Task: estimate the r2SCAN+U result for CaMnRuO6 (space group P312, trigonal).
Answer: ρ × λ (worst axis) 97.9 ×10⁻¹⁶ Ω m² and charge-current spin polarization Pj -100 %

Q: What does HSE give for NpHAt2 (space group R3m)?
A: The theoretical direct gap Eg^dir is 2.84 eV.